First-principles data

[DD-r2SCANH] LiZnP (space group F-43m): calculated electronic band gap = 2.0 eV [measured: band gap 2.04 eV (half-Heusler)]
[r2SCAN0] Y2CN2O2 (space group P-3m1), +2.25% shear strain between [11-20] and [1-100]: calculated smallest valence-to-conduction band gap at the same k-point = 6.092 eV
[HSE06] Sc2AlF9 (space group P-3m1), biaxially strained by -1.6% in the (0001) plane: mean atomic volume = 15 A^3/atom
[rVV10] SrPb3O4 (space group Pm): calculated electronic band gap = 1.4 eV
[PBEsol] RbSiH3 (space group P2_1/m): CBM effective mass = 0.87 m0
[LDA] MgIrGa (space group I4mm), +2% biaxial strain in the (001) plane: mean atomic volume = 15 A^3/atom
[r2SCAN] V8Pt (space group I4/mmm): lowest ω_opt(Γ) (< 0 if imaginary) = 128.2 cm⁻¹
[HSE06] InAsO4 (space group Cmcm): lowest ω_opt(Γ) (< 0 if imaginary) = 93.02 cm⁻¹